Computed values

Crystal & Symmetry & Case & Method & Formation energy [eV atom⁻¹] \\
\hline
Pb$_{x}$V$_{1-x}$O (x = 0.75) & P4/nmm, No. 129 & chemically disordered alloy & r2SCAN+rVV10 & -1.38 \\
MnNbSe$_{4}$ & P2/m, No. 10 & - & r2SCAN+rVV10 & -0.79 \\
Sc$_{2.5}$Zr$_{2.5}$Sn$_{3}$ & P6$_{3}$/mcm, No. 193 & chemically disordered alloy & r²SCAN & -0.68 \\
Cd$_{x}$Mg$_{1-x}$SiAs$_{2}$ (x = 0.5) & I$\bar{4}$2d, No. 122 & chemically disordered alloy & r²SCAN & -0.31 \\